DFT results

## the reaction Ru(acac)2(CO)2* + O* → Ru(acac)(CO)2* + CH3C(O)2CHC(CH3)O* on Ru(0001) precovered with 7.5 O per nm², 1.59 nm² cell, acac: acetylacetonate
r2SCAN+rVV10//rev-vdW-DF2 results
remark: the same calculation in rev-vdW-DF2 missed its lab check on clean surfaces' barriers; the barrier may be too low, as DFT didn't follow the whole path; DFT didn't follow the whole path
E_a relative to separately adsorbed reactants: 2.36 eV

## conversion of adsorbed CH3 and adsorbed oxygen into adsorbed CH2 and adsorbed OH on Ir(100)
rev-vdW-DF2 results
remark: this method missed its lab check; a lower minimum lies just before the saddle
E_a relative to separately adsorbed reactants: 0.77 eV

## the reaction Rh(acac)(CO)2* + O* → Rh(CH3C(O)CHC(CH2)O)(CO)2* + OH* on Rh(211) precovered with 7.9 O per nm², 1.78 nm² cell, acac: acetylacetonate
r2SCAN+rVV10//rev-vdW-DF2 results
remark: the same calculation in rev-vdW-DF2 missed its lab check on clean surfaces' barriers; the surface itself rearranges; the layer rearranges into a higher form than its reference, and a lower one may exist; the barrier may be too high, as the path starts above the reactants' lowest state; the slab's lower magnetic state isn't used
E_a relative to separately adsorbed reactants: 1.06 eV

## reaction MoO2(acac)2* + O* → MoO2(acac)* + CH3C(O)2CHC(CH3)O* on Mo(111), acac: acetylacetonate
RPBE//rev-vdW-DF2 results
remark: the saddle is only one stage's, and another may be higher; the barrier may be too low, as DFT didn't follow the whole path; DFT didn't follow the whole path
E_a relative to separately adsorbed reactants: 1.14 eV